Calculated properties

tetragonal Tl2SeBr6 (I4/m), neutral selenium vacancy, 36-atom cell, μi = μi(pure element) by hybrid DFT (HSE06) (remark: doubtful: it includes the strain energy of another functional's geometry) => formation energy E_f 2.18 eV
tetragonal MgYGe (I4/mmm), (001) face, 22.7 Å thick film by AM05 => mean density of states in a window of roughly ±0.2 eV centred on EF 0.282 states/eV per atom